Calculated properties

When [Ta(C₆H₅O)(OH)₄(H₂O)] (solvent: water) (octahedral, singlet, ligand bound by 1 phenolic O; ligand, in any protonation state: phenolate) is calculated with B3LYP-D4/C-PCM with 12 explicit outer waters, the mean bond length from Ta to the ligand's phenolic O is 1.965 Å, the ⟨r(Ta–O_OH)⟩ is 1.967 Å, the mean Ta–O(water) bond distance is 2.247 Å, the number of hydrogen bonds donated to outer-sphere water molecules is 6 and the number of H-bonds accepted by the solute from the outer waters is 4.
When [TaO(C₆H₄O₂)(OH)₂(H₂O)]- in aqueous media (octahedral, singlet, ligand bound by 2 phenolic O; ligand, in any protonation state: catecholate) is calculated with B3LYP-D4/C-PCM with 12 explicit outer waters, the mean bond length from Ta to the ligand's phenolic O is 2.092 Å, the mean bond length ⟨Ta–O_oxo⟩ is 1.794 Å, the ⟨r(Ta–O_OH)⟩ is 1.962 Å, the mean Ta–O(water) bond distance is 2.405 Å, the number of hydrogen bonds donated to outer-sphere water molecules is 4 and the number of H-bonds accepted by the solute from the outer waters is 6.